Crystal	System	Functional	Remark	Number of electrons the electrode gains from the defect, from Bader analysis	Q_Bader(N) [e]
N on O's site in a stack of monoclinic HfO2(010) between Mo(110) electrodes	4.4 Å from the electrode's outer plane at interface 1, in the monoclinic HfO2, at a site bonded to 3 Hf, 9.4×10¹³ per cm²	LAK	one site in one model	-0.26	-1.70